Computed values

* Nb2Cr4C3 (space group C2/m): r2SCAN meta-GGA maximum local magnetic moment 3.43 μB, magnetic polarization J 0.00 T, modulus of the electron spin polarization P(EF) 0.00 %, energy advantage of parallel spin alignment over the best alternative arrangement -381 meV per magnetic atom